crystal & space group & system & theory & remark & result \\
\hline
CH2CH adsorbed on Ni/Si-terminated NiSi(010) (axes b < a < c) & - & - & r²SCAN+rVV10//rev-vdW-DF2 & the same calculation in rev-vdW-DF2 missed its lab check & reaction energy of formation from gaseous CH$_4$ and gaseous H$_2$ 1.32 eV \\
amorphous InGaZnO$_4$ quenched at 3 K/ps & - & Zn atom (bonded to 4 O; 3.69 Å from the defect) at an O vacancy holding two H (charge +2; as one H on metal and a hydroxyl; the missing O was bonded to 2 In, 1 Ga and 1 Zn; nearest metals Ga at 1.9 Å, Zn at 2.1 Å, In at 2.3 Å, In at 2.5 Å and Zn at 3.3 Å) & LAK on r²SCAN geometries & such values missed their lab check; a learned potential made the glass & ⁶⁷Zn NMR quadrupolar coupling parameter C_Q -19.9 MHz \\
SiOCH model surface of methylated a-SiO$_2$ (2.8 Si-CH$_3$/nm², 1.4 OH/nm²) & - & (benzene)(1,3-cyclohexadiene)ruthenium adsorbed on a full inhibitor layer of (dimethylamino)trimethylsilane (bound by SiMe3(NMe2) + H* → SiC3H9* + C2H7N; 0.7 per nm²), 1.45 nm² of surface per supercell & transition-state theory on rev-vdW-DF2//r²SCAN+rVV10 & not checked against measurements; one patch of a glass that a learned potential made; the slab may have a lower form; with estimated vibrations & log10(k$_{des}$/s⁻¹) for molecular desorption at 150 °C 12.4 \\
diamond cubic Si & Fd$\bar{3}$m & substitutional In next to an O interstitial defect, charge +1, Cs symmetry, local vibrational mode: the 2nd highest of 2, mainly a stretch of Si-O & DFT-r2SCAN & the structure may be metastable in r2SCAN & wave number within the harmonic approximation 607 cm-1; harmonic mode frequency ω (64-site supercell, Brillouin zone sampled at one point) 618 cm-1; ω$_{harm}$ (¹⁶O→¹⁸O at defect O) 601 cm-1 \\
the reaction 13/3 AlH3(N(CH3)3)(g) + TiI4(g) → Al3Ti(s) + 4/3 AlI3(g) + 13/3 N(CH3)3(g) + 13/2 H2(g) & - & - & ωB97M(2) with measured sublimation enthalpies and rev-vdW-DF2's formation energy of the solid & the same calculation in ωB97M-V missed its lab check & 298 K reaction enthalpy -0.53 eV \\
a free-standing (111) film of 5 cation layers cut from polar orthorhombic (Pca21) ZrO2 & - & polar axis c, with 1 HF taken up on each face per 46 Å² cell & LDA on r²SCAN+rVV10 geometries & not checked against measurements & ΔE$_{bulk}$ of the parent phase relative to the m-phase (P21/c) 40.1 meV per cation \\
anatase polymorph of TiO$_2$ & - & (001) film clamped to the lattice of LaNiO3, space group I41/amd, the ideal anatase cell's axes a ≤ b, single domain at 0 K and fixed strain & r²SCAN+rVV10 with PBEsol's Born charges and ε∞ & this method missed its lab check & ΔD/(ε$_0$ ΔE) normal to the film between E = ±1 MV/cm 27.5; P(1 MV/cm) − P(0) along the film normal 2.34 μC/cm2; out-of-plane energy storage density at 1 MV/cm 1.16 J/cm³ \\
a stack of α-In2Se3 (fourfold side down), α-In2Se3 (fourfold side up) and α-In2Se3 (fourfold side down) (bottom to top) in AbBcA BaCcB CaAbC stacking & - & sites lettered from the bottom, anions in capitals & rev-vdW-DF2 with spin-orbit coupling & not checked against measurements & V_2 − V_1 (mean electrostatic potential at each layer's atoms, layers numbered from the bottom) 38.8 mV; V_3 − V_2 (mean electrostatic potential at each layer's atoms, layers numbered from the bottom) -29.9 mV \\
amorphous MoO$_3$ with 4.1 × 10¹⁴ OH/cm² (model of Mo native oxide) & - & reaction C3H9OSi* + H2 → C3H10OSi + H* at a full inhibitor layer of (dimethylamino)trimethylsilane (bound by SiMe3(NMe2) + H* → SiC3H9* + C2H7N; 2.7 per nm²), 1.46 nm² of surface per supercell & optB88-vdW//r²SCAN+rVV10 & r2SCAN+rVV10 missed its lab check on layers' densities and losses; a higher saddle may lie on the way; one patch of a glass that a learned potential made & activation barrier relative to the adsorbed state 1.31 eV; energy of the transition state with respect to the separated reactants 1.28 eV \\
bare Cu(111) & - & N atom (in C6H6N; bonded to H and C, and to 2 Cu of the surface) of the adsorbed product of the step aniline → NHPh* + H* (aniline dissociates at a bond to H), coverage 1.14 per nm² & r²SCAN ΔSCF on r²SCAN+rVV10 geometries & not checked against measurements; the product may have lower forms & core-level N 1s binding-energy shift (relative to N bonded to 2 H and C in gaseous aniline, after adding the adsorbate-free surface's work function) -2.58 eV; initial-state part of the N 1s shift (relative to N bonded to 2 H and C in gaseous aniline, after adding the adsorbate-free surface's work function) 0.88 eV; final-state (screening) part of the N 1s shift (relative to N bonded to 2 H and C in gaseous aniline, after adding the adsorbate-free surface's work function) -3.46 eV \\
reaction tmeda* → CH3N(CH3)CH2CHN(CH3)CH3* + H* on Si-terminated NiSi2(111) & - & tmeda: tetramethylethylenediamine & r²SCAN+rVV10//rev-vdW-DF2 & not checked against measurements & energy change of the surface reaction, each species adsorbed on its own 0.13 eV \\
RuO(acac)(ads) → RuO(ads) + acac(ads) on Ru(10$\bar{1}$1) & - & acac: acetylacetonate & rev-vdW-DF2 & this method puts whole depositions too far uphill & energy change of the surface reaction, each species adsorbed on its own -0.20 eV \\